r2SCAN run on amorphous GaZnO_x (Ga/Zn = 2/1), Ga atom (with a share of the trapped electrons; neighbours O at 1.85 and 1.95 Å; nearest metal Zn at 2.43 Å; 3.57 Å from the defect) at interstitial H (charge -1; as a hydroxyl; nearest metals Ga at 2.4 Å, Zn at 2.4 Å, Zn at 2.5 Å, Ga at 3.0 Å and Ga at 3.4 Å) (remark: not checked against measurements; a learned potential made the glass; metals trap two of the electrons; includes a lasting rearrangement of the glass; without the cell's charged background, about 0.2 eV higher per unit of positive charge; with the core hole its sign may differ) finished: initial-state Ga 1s binding-energy shift (relative to its element's mean in the defect-free film) = -0.07 eV, initial-state Ga 1s binding-energy shift (relative to the same atom without the defect) = -0.41 eV
BEEF-vdW on rev-vdW-DF2 geometries run on clean rutile TiO2(110) slab, ordered monolayer of the sulfonic acid C4H10O3S (R-SO3H → RSO3* + H*, R = butyl, H* on a surface anion), 5.23 molecules per nm², 2 per cell (remark: this kind of calculation missed its lab check; sensitive to the slab's thickness; such changes were mostly too negative; not every molecule is bonded to the surface; protons moved, so the layer isn't quite the equation's product) finished: change in work function on coating (the step in the vacuum level, with no band bending) = -1.20 eV
DD-PBE0 on HSE06 geometries run on m-zirconium oxide, Ge_Zr–Y_Zr pair, charge 0, spin 1/2, about C1 symmetry, nucleus: Ge with 6 O at 1.86 to 2.02 Å, part of the defect, 2.87 Å from the atom with the most spin (remark: a lower, rearranged state exists) finished: quadrupole coupling eQVzz/h of ⁷³Ge = -4.34 MHz, net spin on the atom (in its Voronoi cell) = -0.005 electrons
rev-vdW-DF2 run on OH adsorbed on Mo(110) precovered with 12.5 CO per nm², 1.12 nm² cell finished: shortest bond from adsorbate O to surface Mo = 2.08 Å, O-H bond length within the adsorbate = 0.98 Å
PBEsol ΔSCF on r²SCAN+rVV10 geometries run on hydroxylated wurtzite ZnO(10-10) with 3.0 on-top OH, 3.0 μ-OH and 3.0 H2O per square nanometre, surface O atom (bonded to Zn, and to Ta of the adsorbate; accepting an H bond from O; level with the adsorbate-free surface's top heavy atom) beside the adsorbed product of the step O-H* + Ta(NMe2)5 → O-Ta(NMe2)4* + HNMe2, coverage 0.75 per nm² (remark: its lab check passed, but had no case like this; the product may have lower forms) finished: core-level O 1s binding energy (from the vacuum level of the adsorbate-free surface, calibrated to one measured line) = 534.88 eV, core-level O 1s binding-energy shift (relative to the substrate's own line) = -0.16 eV
DD-r²SCAN run on CuAu-I ordered InGaAs2 [No. 115], S_As–V_Ga pair, an ordered alloy, in its lowest form at each charge (remark: not checked against measurements) finished: relaxation volume (charge 0) = -10.4 Å³, slope of the formation energy with tensile biaxial strain in the (001) plane (charge 0) = 2 meV/%, slope of the formation energy with tensile strain under uniaxial stress along [100] of the tetragonal cell (charge 0, minimum over orientations) = -27 meV/%, slope of the formation energy with tensile strain under uniaxial stress along [100] of the tetragonal cell (charge 0, maximum over orientations) = 30 meV/%
r²SCAN-D4/SMD//B3LYP-D4 run on aqueous Hf–N bond cleavage by H2O2 (O–O bond intact) in the HfF3-NHHf(OH)3 cluster model of an oxidized hafnium nitride surface, 3 further explicit waters, etchant at 1 mol/L, a path on which the metal first binds the new group (remark: this method missed its lab check; the change with temperature is unreliable; the metal has fewer neighbors than in many solids, so may react far more easily than its film; the metal may hold too few waters; ωB97M-V's barriers on metals are below measured ones; forms with a further bridge, which can be much lower, were left out) finished: log10 of the Eyring rate per bond in s⁻¹ (80 °C, 1 mol/L of etchant) = 3.3
RPBE//r²SCAN+rVV10 run on initially bare NbN(100) with 1.3 N per nm² removed and 3 Cl put in place of each, reaction N(surface) + 3/2 Cl2(g) → 3 Cl(surface) + 1/2 N2(g), 0.78 nm² cell (remark: not checked against measurements) finished: mean reaction energy (from zero up to this coverage) = -4.74 eV
r2SCAN run on amorphous GaZnO_x (Ga/Zn = 1/5), O atom (bonded to 2 Ga and 1 Zn; 3.04 Å from the defect) at interstitial H (charge -1; as a hydroxyl; nearest metals Ga at 2.4 Å, Zn at 2.4 Å, Zn at 2.8 Å, Zn at 3.0 Å and Zn at 3.1 Å) (remark: not checked against measurements; a learned potential made the glass; metals trap two of the electrons, and in HSE06 such forms are almost never as stable as charge +1; includes a lasting rearrangement of the glass; without the cell's charged background, about 0.2 eV higher per unit of positive charge; with the core hole its sign may differ) finished: initial-state O 1s binding-energy shift (relative to its element's mean in the defect-free film) = 0.05 eV, initial-state O 1s binding-energy shift (relative to the same atom without the defect) = 0.02 eV
r²SCAN on r²SCAN+rVV10 geometries run on bare hexagonal La2O3(0001), surface O atom (bonded to 4 La; 0.9 Å below the adsorbate-free surface's top heavy atom; one of 3 alike) beside reacted hexafluorobutadiene (split into 3 × F (on La) and C4F3 (on La and O)), coverage 0.83 per nm² (remark: other products may be lower; a little less sure, as it converged slowly) finished: Bader charge of O (with the core hole, counting its charge) = -0.84 e
r²SCAN ΔSCF on r²SCAN+rVV10 geometries run on (101) face of alpha-cristobalite SiO2 carrying 4.9 hydroxyls per square nanometre as single silanols, O atom (bonded to W; one of 2 alike) of intact adsorbed WO2Cl2, coverage 0.61 per nm² (remark: its lab check passed, but had no case like this) finished: core-level O 1s binding energy (from the vacuum level of the adsorbate-free surface, calibrated to one measured line) = 537.29 eV, core-level O 1s binding-energy shift (relative to the substrate's own line) = -0.68 eV, initial-state part of the O 1s shift (relative to the substrate's own line) = 0.60 eV, final-state (screening) part of the O 1s shift (relative to the substrate's own line) = -1.28 eV
HSE06+D3(BJ) run on H_i near the a-HfO2/1L-WSe2 interface, 0.4 Å into the monolayer WSe2 from interface 2, bonded to 1 O at charge +1, bonded to 2 Hf at charge -1 (remark: one site in one model; shallow levels aren't counted) finished: stable charge across the gap of monolayer WSe2 = 1 e
r²SCAN+rVV10 on rescaled r²SCAN geometries run on cubic TiC (titanium(IV) carbide) [No. 225], one F atom captured by the C monovacancy (remark: not checked against measurements) finished: log10 of the vacancies per host atom needed to trap half of the F (100 °C) = -51.6, log10 of the vacancies per host atom needed to trap half of the F (400 °C) = -28.4, log10 of the vacancies per host atom needed to trap half of the F (800 °C) = -17.6
ωB97M-V/SMD//B3LYP-D4 run on second transition state of Si-O bond breaking during aqueous etching of SiO2 with H3PO4 (modeled by the Si(OSiH3)F2-OSiH3 cluster), 3 further explicit waters, etchant at 1 mol/L, associative path; at this point: H transfer finished: Si-O Wiberg bond order (bond to the leaving group) = 0.69, intrinsic atomic orbital charge on the central Si = 1.97 e, intrinsic atomic orbital charge on the leaving O = -1.01 e
PBEsol on rescaled r²SCAN geometries run on cubic ScAl [No. 221], free-standing [110] NW (diameter 1.01 nm), 20 atoms per repeat, as Al10Sc10 finished: density of states at the Fermi level = 0.975 states/(eV atom)
RPBE on rescaled r²SCAN geometries run on Nb [Im-3m], Ta-O pair (Ta on Nb's site and interstitial O), 108-site supercell, 5.07 Å apart, sharing 1 host neighbour, O beside 6 Nb (remark: not checked against measurements) finished: binding energy (positive if they attract) = 0.052 eV
HSE06 on r²SCAN geometries run on amorphous In-Zn oxide (In:Zn = 1:1), O atom (bonded to 1 In and 3 Zn; 2.77 Å from the defect) at an O vacancy (charge +2; the missing O was bonded to 1 In and 2 Zn; nearest metals Zn at 2.1 Å, Zn at 2.1 Å, In at 2.5 Å, In at 3.4 Å and Zn at 3.5 Å) (remark: such values missed their lab check; a learned potential made the glass) finished: quadrupole coupling C_Q of ¹⁷O = 2.24 MHz
r2SCAN run on amorphous InGaO_x (In/Ga = 2/1), Ga atom (neighbours O at 1.83, 1.86, 2.08 and 2.11 Å; H at 1.54 Å; nearest metal In at 3.20 Å; 1.54 Å from the defect) at an O vacancy holding two H (charge 0; as two H on metals; the missing O was bonded to 1 In and 2 Ga; nearest metals Ga at 1.9 Å, Ga at 2.0 Å, In at 2.5 Å, In at 3.1 Å and In at 3.3 Å) (remark: not checked against measurements; a learned potential made the glass; with the core hole its sign may differ) finished: initial-state Ga 1s binding-energy shift (relative to its element's mean in the defect-free film) = -0.24 eV, initial-state Ga 1s binding-energy shift (relative to the same atom without the defect) = -0.37 eV
RPBE//rev-vdW-DF2 run on I transfer from adsorbed NiI2 to the Ni/Si-terminated NiSi(010) surface (unit cell with b < a < c) to give NiI* and I* (remark: this method puts whole depositions too far uphill) finished: reaction energy (each species adsorbed separately) = -0.22 eV
HSE06 on r²SCAN geometries run on a-InGaZnO (In:Ga:Zn = 1:3:6), O atom (bonded to 2 In and 2 Zn; 3.58 Å from the defect) at interstitial H (charge -1; as a hydroxyl; nearest metals Zn at 2.6 Å, Zn at 2.6 Å, Zn at 2.6 Å, Ga at 2.6 Å and Zn at 2.8 Å) (remark: such values missed their lab check; a learned potential made the glass; it may ionize in a larger cell; metals trap two of the electrons, and in HSE06 such forms are almost never as stable as charge +1; includes a lasting rearrangement of the glass) finished: quadrupole coupling C_Q of ¹⁷O = -2.04 MHz
r²SCAN+rVV10 run on polar Pca2₁ phase of Hf0.5Zr0.5O2 with 6.25 cat.% Mg and compensating vacancies on 3.12% of O sites, (111) film at +2% biaxial strain, one quasi-random Hf15Zr15Mg2O62 cell, uniform polarization reversal with the polar and spacer layers swapping roles (remark: this method missed its lab check; real films switch at far lower fields) finished: intrinsic coercive field from the path's steepest slope (forward) = 7.2 MV/cm, intrinsic coercive field from the path's steepest slope (backward) = 5.4 MV/cm
r2SCAN run on cubic gallium monophosphide, H_i–H_i pair, charge 0, D2d symmetry, atom: the other of the defect's two H, with 1 H as neighbours finished: on-site force constant (stiffest axis, with all other atoms held) = 32.1 eV/Å², on-site force constant (middle axis, with all other atoms held) = 1.99 eV/Å², on-site force constant (softest axis, with all other atoms held) = 0.61 eV/Å², harmonic zero-point energy with H less that with D = 60 meV
r²SCAN on HSE06 geometries run on rutile tin(IV) oxide, Ca_Sn, charge 0, spin 1, about C2v symmetry, nucleus: Sn with 6 O at 2.00 to 2.13 Å, 2.13 Å from the atom with the most spin, mean of 2 alike finished: net spin on the atom (in its Voronoi cell) = -0.007 electrons
LAK ΔSCF on r²SCAN geometries run on amorphous In-Ga oxide (In:Ga = 3:1), In atom (with a share of the trapped electrons; neighbours O at 2.12, 2.15, 2.18, 2.22 and 2.61 Å; nearest metal Ga at 2.61 Å; 3.73 Å from the defect) at interstitial H (charge -1; as a hydroxyl; nearest metals Ga at 2.3 Å, In at 2.4 Å, Ga at 2.6 Å, In at 2.6 Å and In at 3.4 Å) (remark: not checked against measurements; a learned potential made the glass; it may ionize in a larger cell; metals trap two of the electrons, and in HSE06 such forms are almost never as stable as charge +1; without the cell's charged background, about 0.2 eV higher per unit of positive charge) finished: core-level In 3d binding-energy shift (relative to its element's mean in the defect-free film) = -0.64 eV
RPBE on r²SCAN geometries run on hexagonal MoC (molybdenum monocarbide) [No. 187], Na diffusion via vacancies, on Mo's site, paired with a vacancy of Mo (remark: the same calculation in r2SCAN missed its lab check) finished: activation energy of diffusion at a fixed vacancy concentration = 2.31 eV
r²SCAN molecular dynamics run on a-Al2O3 with F (reconstructed), recoil ejection of F from the surface, kick along the outward normal to the F atom, which has 1 F-Al bond to the surface and is outermost, 1.11 nm² cell at 0 K (remark: not checked against measurements; a learned potential made the glass; from the kinematics of one elastic head-on hit from behind, so not a sputtering threshold) finished: minimum He ion energy to give the threshold recoil = 14.5 eV, minimum Ne ion energy to give the threshold recoil = 8.36 eV, minimum Ar ion energy to give the threshold recoil = 9.56 eV, minimum Kr ion energy to give the threshold recoil = 13.9 eV, minimum Xe ion energy to give the threshold recoil = 18.9 eV, minimum electron energy to give the threshold recoil = 67.8 keV
harmonic transition-state theory on rev-vdW-DF2 run on dissociative splitting of I2(ads) to 2 I(ads) over Al-terminated Ni2Al3 (10-11) (remark: this method missed its lab check on barriers; no saddle, as the path falls straight to the products; a reactant or product has no intact minimum) finished: log10 of the backward rate constant in s⁻¹ (300 °C, per site at unit coverages) = -12.0
ωB97M-V/SMD//B3LYP-D4 run on oxidation of the Si–Si bond in the silicon cluster model Si(SiH3)F2-SiH3 by HO2⁻ in aqueous solution, 1 further explicit water, etchant at 1 mol/L, multistep oxidation (remark: this method missed its lab check; no saddle was found, so a constrained structure stands in for it; with so few waters the separated reactants lie too high, so the etchant seems too reactive) finished: Gibbs energy of the first transition state relative to the separated reactants (Si-O forms, 25 °C) = 19.4 kJ/mol
rev-vdW-DF2 run on solid Hf(C6H10NO2)2(OtBu)2 (C6H10NO2 has SMILES CC([O-])=CC(=O)N(C)C), molecular crystal, space group C2/c, 2 formula units per primitive cell, hypothetical packing copied from the Ti analogue (remark: this method missed its lab check on differences between like compounds; this functional's sublimation energies depend on the pseudopotentials) finished: sublimation enthalpy at 298 K = 153.3 kJ/mol
r²SCAN+rVV10 run on organosilicate glass (SiCOH) with CH3/Si = 1/3 (Si30C10O55H30 model), reaction Si-CH3 + H2S → Si-SH + CH4 of one molecule with one Si-CH3 bond, at one 1.84 Å bond picked as typical, with the attacked Si bonded to 3 O and 1 C, and the leaving C to 3 H and 1 Si at angles of 107°, 113° and 114° to the bond (remark: the glass is a bond-switching model) finished: zero-point correction to the energy of the molecule beside the bond before it reacts (relative to the free gas and the empty glass) = 0.04 eV, zero-point correction to the transition-state energy (relative to the free gas and the empty glass) = 0.02 eV, zero-point correction to the reaction energy (from the free gas and the empty glass, with the by-product removed to the gas) = 0.07 eV
B3LYP-D4/C-PCM run on aqueous cleavage of the Si-As bond of SiH2(OH)-AsH2 (a cluster model of arsenic-doped silicon) by F⁻ with NH4⁺, 3 further explicit waters, etchant at 1 mol/L, its parts already together, associative path (remark: this method missed its lab check) finished: Gibbs energy rise at 25 °C (between the two points that set ωB97M-V's barrier) = 48.6 kJ/mol
PBEsol ΔSCF on r²SCAN+rVV10 geometries run on Rh(111) (clean surface), Ru atom (bonded to H and 6 C, and to 3 Rh of the surface) of intact adsorbed Ru(EtCp)2, coverage 1.01 per nm² (remark: not checked against measurements; partly dissociated, with a bond stretched by over 18%; less sure for a transition metal in a compound) finished: core-level Ru 3d5/2 binding-energy shift (relative to Ru bonded to 10 C in gaseous Ru(EtCp)2, after adding the adsorbate-free surface's work function) = -0.49 eV